{"formula": "O vacancy in amorphous In-Ga-Sn-Zn oxide (In:Ga:Sn:Zn = 2:1:1:2)", "case": "24 sampled sites that can trap electrons, Fermi level at the conduction band minimum", "xc": "hybrid DFT (HSE06)", "remark": "a learned potential made the glass; not checked against measurements", "share of sites whose stable charge is +2 [%]": 88, "share of sites whose stable charge is 0 [%]": 12}